First-principles data

* monoclinic Ta₂Se₅ [#12]: r²SCAN mean distance d_avg of the 2 nearest atoms from the Se site 2.481 Å